Calculated properties

compound  space group  system  method  remark  result
ordered W₀.₂₅Mo₀.₇₅O₃  Pm, No. 6  +4.5% equibiaxial strain in (001), other strain components zero  PBE  -  hole effective mass (harmonic mean over directions) 2.209 m0
γ-TeO₂  P2₁2₁2₁, No. 19  under biaxial strain of +1.5% in the (001) plane  PBE  -  energy relative to the unstrained structure 0.452 meV atom⁻¹; direction-averaged in-plane stress σip (positive for tension) 0.519 GPa
TaVN₂  P-6m2, No. 187  +2% equibiaxial strain in (0001), other strain components zero  r2SCAN  without LO-TO splitting  highest-frequency Γ mode without LO–TO splitting 620 1/cm
GeSb₂Te₄  R-3m, No. 166  under biaxial strain of +1.5% in the (10-10) plane  PET-OMAD-S (machine-learned potential)  -  energy relative to the unstrained structure 1.759 meV atom⁻¹; direction-averaged in-plane stress σip (positive for tension) 0.687 GPa